When AlGa2NO7 (Cm) is calculated with r2SCAN, the hole effective mass mh* harmonically averaged over directions is 2.688 m₀. When KSnH (Ama2) is calculated with MN15-L, the hole effective mass mh* harmonically averaged over directions is 0.379 m₀. We ran GLLB-SC on BeZn5Se6 (P3m1) and found that its hole effective mass mh* harmonically averaged over directions is 0.367 m₀. When barium zirconium palladium oxide (Ba2ZrPdO6) (Fm-3m, No. 225) is calculated with r2SCAN+D3(BJ) (remark: doubtful), the hole effective mass mh* harmonically averaged over directions is 2.563 m₀. When Th4N4I3Br (I4mm, No. 107) is calculated with EV93, the hole effective mass mh* harmonically averaged over directions is 1.158 m₀. When beryllium copper iodide (BeCu2I4) (I-42m, No. 121) is calculated with r2SCAN, the hole effective mass mh* harmonically averaged over directions is 0.738 m₀. When lithium zirconium chloride (Li2ZrCl6) (R-3, No. 148) is calculated with rVV10, the hole effective mass mh* harmonically averaged over directions is 1.217 m₀, the G_Hill is 10.67 GPa, the VRH-averaged elastic modulus E is 27.11 GPa, the elastic stiffness constant C11 is 48.42 GPa and the elastic stiffness constant C12 is 15.74 GPa. We ran TASK on InGa2P2As (Imm2, No. 44) and found that its hole effective mass mh* harmonically averaged over directions is 0.230 m₀. When K4Pt2Se3S (C2, No. 5) is calculated with r2SCAN (remark: doubtful), the hole effective mass mh* harmonically averaged over directions is 1.603 m₀. When LuScSe2BrCl (Pmm2, No. 25) is calculated with rVV10 (remark: doubtful), the hole effective mass mh* harmonically averaged over directions is 0.586 m₀. When Na8Se3O (Pm-3m, No. 221) is calculated with PBEsol (remark: doubtful), the hole effective mass mh* harmonically averaged over directions is 1.293 m₀. We ran r2SCAN on LaRhH6 (R-3m) and found that its hole effective mass mh* harmonically averaged over directions is 0.423 m₀, its G_Hill is 45.04 GPa, its VRH-averaged elastic modulus E is 111.4 GPa, its elastic stiffness constant C11 is 147.4 GPa and its elastic stiffness constant C12 is 39.74 GPa.